Simulation summary

[r2SCAN with spin–orbit coupling] Ba5Nb2O10 (Cmc21), electrons: Seebeck coefficient α for a doping density of 1e+18/cm³ at 900 K = -675 μV/K, Seebeck coefficient α for a doping density of 1e+19/cm³ at 900 K = -477 μV/K, Seebeck coefficient α for a doping density of 1e+20/cm³ at 900 K = -282 μV/K, Seebeck coefficient α for a doping density of 1e+21/cm³ at 900 K = -104 μV/K
[r2SCAN with spin–orbit coupling] ordered Sn0.5Ge0.5Te (No. 160), mobile holes (h⁺) (remark: The undoped crystal's own electrons and holes change the coefficient by 10 μV/K or more up to 10¹⁹ per cm³ at 300 K, up to 10²⁰ at 600 K and up to 10²⁰ at 900 K, and the second set's often at heavier doping and lower temperature too. Those values, of which some even have their sign reversed, hang on the overlap, and on giving electrons and holes the same relaxation time. r2SCAN can close a real gap. HSE06 gives these bands a gap of 0.05 eV): Seebeck coefficient α for a doping density of 1e+20/cm³ at 900 K = 3 μV/K